We ran linear response in r²SCAN on BaZnIn3 (I4mm) and found that its electron-phonon coupling λ in r2SCAN is 0.43.